Relaxed structures from a DFT study of interstitial O near the interface of orthorhombic Hf0.5Zr0.5O2(100) on amorphous SiO2

They can include metastable forms and reference structures, such as a clean host or a free molecule. Learned potentials proposed many of the starting structures, and made any amorphous part.

A periodic cell (Hf50O349Si74Zr50, charge -1, net moment 1 μB), relaxed in HSE06:
523
Lattice="11.3553 11.343 0 -11.2586 11.343 0 0 0 25.8547" pbc="T T T"
O -1.617 7.987 0.026
O -1.559 19.325 0.029
O -0.102 10.254 0.054
O -0.044 21.587 0.063
O 2.884 5.996 0.182
O -6.349 7.646 0.247
O 4.957 7.641 0.246
O -4.508 12.406 0.181
O 6.798 12.402 0.162
O 2.94 17.341 0.174
O 0.343 6.782 0.33
O -4.036 8.848 0.262
O 7.272 8.841 0.256
O -1.939 13.23 0.283
O 9.367 13.218 0.264
O 0.404 18.123 0.332
O -8.843 10.923 0.389
O 2.454 10.922 0.375
O -6.348 15.48 0.405
O 4.966 15.489 0.402
Zr -2.193 4.121 0.951
Hf 1.092 4.971 0.958
Zr -8.843 13.177 0.962
Zr 2.463 13.175 0.965
Zr -2.138 15.468 0.962
Hf 1.152 16.315 0.968
Hf -7.74 9.299 1.083
Hf 3.564 9.3 1.074
Zr -0.01 8.595 1.212
Zr 0.042 19.932 1.222
Zr 4.657 5.834 1.314
Zr -4.467 10.69 1.293
Zr 6.84 10.69 1.281
Zr 4.701 17.182 1.318
Hf -3.077 7.401 1.414
Hf -0.794 11.948 1.446
Hf 10.512 11.944 1.438
Hf -5.341 14.128 1.369
Hf 5.967 14.127 1.356
Hf -3.025 18.742 1.412
O 8.794 10.745 1.747
O -0.399 3.707 1.837
O -2.511 10.752 1.754
O -7.012 12.962 1.784
O 4.295 12.966 1.782
O -0.344 15.055 1.849
O -4.715 6.217 1.882
O 1.861 8.462 1.891
O -4.659 17.55 1.875
O 1.913 19.806 1.901
O 2.017 3.414 2.431
O -5.984 10.09 2.412
O 5.324 10.095 2.404
O -3.565 14.672 2.434
O 7.734 14.675 2.422
O 2.066 14.753 2.445
O 0.935 1.093 2.452
O 0.983 12.438 2.461
O -2.419 5.615 2.588
O -1.398 7.933 2.57
O -2.365 16.958 2.595
O -1.351 19.276 2.576
O 3.213 5.593 2.669
O -7.151 7.921 2.676
O 4.154 7.928 2.668
O -0.276 10.235 2.696
O 6.527 12.371 2.737
O 3.248 16.934 2.668
O -0.231 21.578 2.699
O -4.781 12.369 2.751
O 0.709 6.15 2.933
O 0.756 17.501 2.944
O -3.816 8.704 2.961
O 7.491 8.7 2.959
O -8.286 10.747 3.025
O 3.019 10.754 3.022
O -5.959 15.401 2.994
O 5.34 15.403 2.993
O -1.517 1.634 3.093
O -1.461 12.979 3.106
Zr 0.258 2.854 3.616
Zr 2.424 7.331 3.625
Zr -6.662 11.856 3.622
Zr 4.648 11.861 3.619
Zr 0.307 14.198 3.627
Zr 2.471 18.676 3.636
Zr -4.247 5.126 3.659
Zr -2.034 9.698 3.736
Zr 9.269 9.7 3.736
Zr -4.192 16.469 3.662
Hf 3.435 4.087 4.021
Hf -0.998 6.302 4.021
Hf -5.65 8.597 3.976
Hf 5.655 8.6 3.969
Hf -10.045 10.886 3.987
Hf 1.263 10.887 3.987
Hf -3.304 13.162 4.029
Hf 7.999 13.164 4.019
Hf 3.48 15.431 4.029
Hf -0.949 17.652 4.034
O -0.96 4.25 4.513
O -5.465 6.545 4.481
O 5.843 6.546 4.47
O 1.266 8.806 4.504
O -3.188 11.113 4.534
O 8.112 11.116 4.526
O -7.736 13.346 4.454
O 3.565 13.345 4.461
O -0.902 15.598 4.527
O 1.312 20.146 4.515
O 0.519 1.288 5.006
O -6.23 10.353 5.03
O 5.071 10.352 5.022
O 0.566 12.633 5.027
O 2.765 5.825 5.119
O -1.729 8.1 5.058
O -3.948 14.913 5.058
O 7.349 14.911 5.05
O 2.807 17.17 5.132
O -1.679 19.45 5.068
O 1.687 3.56 5.211
O -2.825 5.831 5.224
O 1.737 14.903 5.238
O -2.773 17.18 5.23
O -7.347 8.088 5.277
O 3.962 8.085 5.266
O -0.578 10.383 5.276
O -5.045 12.643 5.341
O 6.245 12.646 5.329
O -0.529 21.726 5.279
O 0.202 6.547 5.702
O -4.324 8.834 5.665
O 6.979 8.837 5.664
O -8.812 11.104 5.701
O 2.489 11.106 5.705
O 9.228 13.385 5.74
O -6.555 15.62 5.699
O 4.742 15.623 5.71
O 0.244 17.892 5.723
O -2.071 13.383 5.752
Zr -2.197 4.09 6.302
Zr 4.586 6.354 6.286
Zr 0.081 8.636 6.276
Zr -4.442 10.896 6.294
Zr 6.858 10.9 6.291
Zr -8.943 13.155 6.279
Zr 2.356 13.152 6.288
Zr -2.143 15.44 6.31
Zr 4.623 17.7 6.3
Zr 0.127 19.99 6.292
Hf 1.373 5.145 6.649
Hf -3.181 7.433 6.601
Hf -7.651 9.697 6.622
Hf 3.652 9.689 6.613
Hf -0.89 11.985 6.618
Hf 10.412 11.988 6.609
Hf -3.125 18.794 6.61
Hf -5.39 14.235 6.664
Hf 5.906 14.233 6.66
Hf 1.414 16.495 6.673
O -4.883 6.258 7.118
O 1.925 8.583 7.129
O -4.82 17.611 7.108
O 1.971 19.94 7.147
O -0.358 4.009 7.15
O -2.623 10.855 7.184
O 8.677 10.856 7.172
O -7.111 13.107 7.175
O 4.178 13.113 7.185
O -0.309 15.347 7.178
O 0.823 1.156 7.549
O -1.407 7.962 7.639
O -5.892 10.249 7.649
O 5.404 10.254 7.642
O 0.878 12.492 7.593
O 3.153 5.678 7.678
O -3.617 14.796 7.713
O 7.67 14.792 7.707
O 3.194 17.028 7.704
O -1.355 19.326 7.658
O -2.542 5.704 7.845
O -0.271 10.23 7.829
O -0.229 21.593 7.848
O 2.007 3.409 7.895
O -7.041 8.005 7.879
O 4.271 7.996 7.862
O 2.034 14.761 7.947
O -2.473 17.06 7.854
O -4.727 12.523 7.981
O 6.559 12.522 7.955
O 0.764 6.282 8.325
O -3.783 8.59 8.317
O 7.531 8.601 8.325
O 0.808 17.641 8.345
O -1.531 1.764 8.402
O 3.065 10.847 8.358
O -8.228 10.855 8.361
O -1.474 13.128 8.413
O -5.992 15.339 8.392
O 5.289 15.325 8.415
Zr 0.198 2.9 8.93
Zr -4.371 5.231 8.923
Zr 2.508 7.44 8.882
Zr -2.076 9.738 8.89
Zr 9.234 9.793 8.915
Zr -4.309 16.585 8.912
Zr 2.542 18.812 8.902
Zr -6.504 12.006 8.96
Zr 4.788 12.007 8.955
Zr 0.228 14.249 8.958
Hf -1.085 6.406 9.186
Hf 1.225 10.832 9.151
Hf -10.073 10.853 9.166
Hf -1.042 17.813 9.204
Hf 3.435 4.062 9.331
Hf -5.602 8.727 9.296
Hf 5.709 8.714 9.279
Hf 7.981 13.269 9.33
Hf -3.312 13.286 9.353
Hf 3.472 15.415 9.36
O 1.225 8.781 9.649
O -5.599 6.635 9.691
O 5.711 6.629 9.672
O 1.235 20.135 9.664
O -1.012 4.354 9.8
O -0.919 15.739 9.842
O 8.21 11.271 9.939
O 0.781 1.286 10.021
O -2.972 11.296 9.974
O 3.581 13.338 9.993
O -7.643 13.362 9.986
O 0.686 12.574 10.102
O 2.755 5.848 10.238
O -1.697 8.15 10.225
O -6.112 10.5 10.242
O 5.142 10.478 10.224
O 2.774 17.207 10.264
O -1.654 19.562 10.255
O -2.891 5.97 10.411
O -0.578 10.373 10.366
O 7.354 15.047 10.397
O -3.932 15.074 10.395
O -2.828 17.353 10.409
O -0.547 21.833 10.426
O 1.639 3.582 10.545
O 3.893 8.216 10.538
O -7.409 8.247 10.555
O -5.023 12.816 10.632
O 6.213 12.82 10.597
O 1.657 14.909 10.637
O -4.258 8.978 10.931
O 0.031 6.543 10.998
O 6.971 8.942 10.951
O -6.565 15.687 11.019
O 4.707 15.695 11.045
O 0.072 17.953 11.024
O -2.131 2.196 11.074
O -9.043 10.86 11.096
O 2.279 10.869 11.111
O -2.073 13.577 11.131
Zr 4.456 6.42 11.438
Zr 0.132 8.648 11.437
Zr -2.267 4.277 11.5
Zr 2.224 12.911 11.512
Zr -9.047 12.956 11.516
Zr -2.213 15.644 11.492
Zr 4.493 17.81 11.461
Zr 0.18 20.087 11.472
Zr 6.691 10.972 11.644
Zr -4.547 10.976 11.685
Hf -1.263 11.763 11.658
Hf -3.07 7.566 11.835
Hf 1.241 5.219 11.864
Hf 9.96 11.779 11.856
Hf 1.263 16.636 11.857
Hf -3.027 18.937 11.852
O 6.385 6.393 12.15
Hf -5.363 14.399 12.091
Hf 5.928 14.413 12.088
O -4.927 6.429 12.154
O 1.821 8.258 12.281
Hf 3.351 9.509 12.301
O 1.869 19.674 12.315
O -0.41 3.989 12.42
Hf -7.977 9.625 12.378
O 0.423 1.377 12.505
O -0.403 15.349 12.536
O 8.381 10.937 12.581
O -2.835 11.152 12.598
O 0.318 12.84 12.601
O 3.014 5.816 12.821
O 3.037 17.195 12.83
O -1.409 8.189 12.877
O -0.336 10.336 12.941
O -7.781 12.159 12.94
O -1.35 19.523 12.903
O -2.522 5.809 12.996
O 3.497 12.352 12.976
O -2.491 17.16 12.993
O -0.31 21.683 13.037
O 1.844 3.238 13.146
O -6.064 10.367 13.122
O 5.147 10.41 13.073
O -5.169 12.618 13.118
O 6.116 12.624 13.103
O -6.693 7.77 13.204
O 4.617 7.759 13.169
O -3.825 15.167 13.222
O 7.424 15.22 13.199
Si -0.002 2.705 13.347
O 1.927 14.628 13.288
O -1.678 2.108 13.397
Si 0.318 14.218 13.421
O -3.998 8.315 13.525
O -6.811 14.671 13.487
Si 6.098 7.244 13.565
Si -5.197 7.286 13.573
O 7.291 8.277 13.555
O 4.559 14.769 13.561
O 0.792 5.868 13.752
Si -6.43 11.833 13.786
Si 4.831 11.868 13.768
O 0.844 17.212 13.782
Si -0.956 9.279 14.015
Si -3.514 5.181 14.139
Si -3.464 16.509 14.138
Si -0.932 20.594 14.069
O 2.724 9.841 14.178
Si 3.054 3.442 14.284
Si 2.268 6.092 14.31
O -8.605 9.871 14.263
Si 2.321 17.482 14.328
Si 3.203 14.86 14.385
O -4.817 6.072 14.62
O -4.797 17.362 14.607
O 0.32 8.716 14.812
O 0.11 2.689 14.934
O -0.232 13.993 14.875
O 0.344 20.048 14.878
O 2.854 4.818 15.117
O -2.078 9.583 15.141
O 2.538 7.406 15.192
Si 1.893 8.898 15.169
O 9.185 9.574 15.166
O 2.941 16.241 15.168
O 2.575 18.78 15.228
Si 1.913 20.263 15.241
O -6.46 12.025 15.407
O 4.814 12.023 15.396
O -8.407 13.641 15.421
O -2.642 4.983 15.486
O 2.922 13.713 15.497
O -2.589 16.336 15.484
O -10.87 11.607 16.047
O 0.4 11.615 16.005
Si -0.111 1.783 16.229
Si -0.22 13.083 16.208
Si -7.167 13.182 16.332
Si 4.167 13.174 16.366
O -1.767 7.324 16.458
O 9.653 13.026 16.538
O -6.229 14.509 16.517
O 5.139 14.476 16.548
O -1.754 18.683 16.482
Si -2.059 8.914 16.63
O -1.774 12.894 16.607
Si -1.895 5.736 16.721
O 1.81 9.522 16.685
Si -1.876 17.097 16.733
Si -2.065 20.268 16.659
O 1.808 20.847 16.773
O -0.51 4.955 17.039
O -0.487 16.33 17.063
Si 0.579 10.459 17.15
Si 0.576 21.806 17.203
O 0.556 13.951 17.329
O -3.794 14.403 17.308
O 7.571 14.358 17.347
O 0.616 2.609 17.416
O -3.481 9.125 17.435
O 7.764 9.125 17.447
O -0.819 9.643 17.4
O -0.837 21.008 17.433
Si -5.253 14.923 17.733
O -7.601 12.747 17.845
Si 8.819 13.488 17.833
Si 6.119 14.884 17.765
O 3.741 12.732 17.873
Si -2.6 13.494 17.854
Si -0.205 3.795 18.144
O -2.657 5.55 18.122
Si -0.214 15.13 18.13
O -5.189 16.495 18.145
O -2.658 16.899 18.116
O 6.172 16.46 18.162
O 0.92 11.271 18.513
O -10.512 11.309 18.561
O 8.284 12.195 18.624
O -1.549 3.074 18.729
O -3.231 12.279 18.697
O -1.567 14.419 18.703
Si -4.2 8.895 18.896
Si 7.054 8.9 18.913
Si -3.952 5.786 19.015
O -5.732 14.093 19.031
Si -3.953 17.14 19.009
O 5.631 14.054 19.062
O -5.814 9.045 19.182
O 5.441 9.039 19.203
O -3.982 7.359 19.298
O 7.289 7.366 19.316
Si -7.04 13.193 19.315
Si 4.313 13.169 19.343
O 0.644 4.364 19.361
O 0.662 15.642 19.359
O 1.269 6.917 19.721
O 1.324 18.197 19.694
O -3.487 9.938 19.908
O 7.756 9.954 19.915
Si 0.322 10.946 19.977
O -1.228 11.279 20.021
Si -2.807 11.397 19.977
Si 8.508 11.377 19.991
Si 0.347 22.235 20.036
O 0.523 9.372 20.138
O 4.746 11.849 20.139
O -6.589 11.881 20.119
O 0.626 20.665 20.076
O 10.054 11.139 20.261
O -3.834 5.054 20.444
Si 1.162 5.45 20.395
O -8.202 8.67 20.388
O 3.069 8.736 20.437
O -7.993 14.005 20.365
O 3.364 13.985 20.388
O -3.82 16.386 20.422
Si 1.189 16.74 20.385
Si 1.538 8.242 20.611
Si -6.601 8.778 20.598
Si 4.674 8.783 20.63
Si 1.62 19.529 20.569
O 2.638 5.101 20.916
O 2.657 16.393 20.921
O -10.253 11.724 21.173
O 1.015 11.787 21.152
O 7.979 12.274 21.203
O -6.19 15.658 21.237
O 5.12 15.716 21.217
O -3.236 12.193 21.291
Si 3.546 3.887 21.422
O -6.089 7.448 21.367
O 5.172 7.434 21.375
Si 3.618 15.227 21.433
O 0.199 5.525 21.697
O -6.258 9.939 21.676
O 5.055 9.925 21.717
Si -6.579 11.509 21.697
Si 4.724 11.493 21.722
Si -4.686 15.934 21.702
Si 6.624 15.962 21.71
O 0.231 16.847 21.69
O 1.081 7.94 22.136
O 1.153 19.25 22.098
O -4.022 14.58 22.256
O 7.242 14.599 22.287
O -7.985 11.775 22.389
O 3.296 11.756 22.368
Si -4.006 12.985 22.431
Si 7.27 13.002 22.422
O -5.499 12.386 22.514
O 5.785 12.385 22.549
Si -9.56 11.965 22.591
Si 1.727 11.991 22.572
O -4.803 5.771 22.848
O -4.763 17.093 22.834
Si 0.521 17.95 22.849
Si 0.463 6.622 22.864
Si -5.831 7.024 22.91
Si 5.465 7.001 22.911
O 3.319 3.647 23.013
O 3.418 14.985 23.027
O 1.367 2.094 23.175
O 1.435 13.467 23.168
O 4.1 6.654 23.681
O -0.9 6.775 23.705
O -10.05 10.883 23.702
O 1.224 10.916 23.685
O 4.149 18.024 23.666
O -0.835 18.116 23.704
O -5.13 8.222 23.766
O 6.176 8.195 23.764
O -3.178 12.732 23.801
O 8.13 12.728 23.771
O 1.624 6.209 23.889
O 1.682 17.547 23.879
Si 2.478 2.833 24.139
Si 2.551 14.182 24.145
Si 2.841 6.934 24.693
Si 2.892 18.283 24.687
O -7.962 13.078 24.974
O 3.35 13.07 24.978
O 2.685 8.464 25.177
O 2.729 19.809 25.184
Si -1.113 6.447 25.294
Si -5.42 8.676 25.272
Si 5.888 8.665 25.266
Si -10.151 11.08 25.285
Si 1.144 11.094 25.274
Si -3.322 13.246 25.3
Si 7.987 13.237 25.277
Si -1.051 17.786 25.294
O 1.854 3.572 25.493
O -0.625 4.803 25.537
O 1.923 14.918 25.502
O -0.564 16.143 25.545
O 5.22 10.091 25.643
O 7.504 14.738 25.639
O -6.088 10.1 25.655
O -3.806 14.747 25.655
O 0.597 1.204 25.79
O -2.661 5.9 25.837
O 0.641 12.558 25.795
O -2.601 17.24 25.837
